r2SCAN meta-GGA gives the bound Cl–vacancy pair, with the vacancy on the C site, in Ti2AlC (space group P63/mmc, No. 194) (Cl next to 6 Ti) (remark: not checked against measurements) an E_b of interstitial Cl to the vacancy (no ZPE, E_b > 0 for attraction) of 2.43 eV and a binding energy E_b between the vacancy and the Cl interstitial (zero-point vibrations included, positive if binding is favourable) of 2.41 eV.